{"compound": "adsorbed CH2CHCHC on the Al/Cu-terminated (001) facet of the η2 phase of CuAl (lattice parameters a > c > b)", "method": "rev-vdW-DF2", "d(C_ads–Al_surf), shortest [angstrom]": 1.93, "d(C_ads–Cu_surf), shortest [angstrom]": 2.14, "longest C–C bond in the adsorbed species [angstrom]": 1.50, "longest intra-adsorbate C-H bond length [angstrom]": 1.11}
{"compound": "CHCHN adsorbed on Al-terminated NiAl(100)", "method": "rev-vdW-DF2", "d(C_ads–Al_surf), shortest [angstrom]": 2.02, "d(N_ads–Al_surf), shortest [angstrom]": 1.91, "longest intra-adsorbate C-H bond length [angstrom]": 1.11, "intra-adsorbate C–C bond length [angstrom]": 1.41, "length of the C–N bond in the adsorbed state [angstrom]": 1.35}
{"compound": "CH2CCHNCH2 adsorbed on Al/Cu-terminated θ-CuAl2 (101) slab", "method": "rev-vdW-DF2", "d(C_ads–Al_surf), shortest [angstrom]": 2.05, "d(C_ads–Cu_surf), shortest [angstrom]": 2.01, "d(N_ads–Al_surf), shortest [angstrom]": 1.89, "longest C–C bond in the adsorbed species [angstrom]": 1.52, "longest intra-adsorbate C-N bond length [angstrom]": 1.46}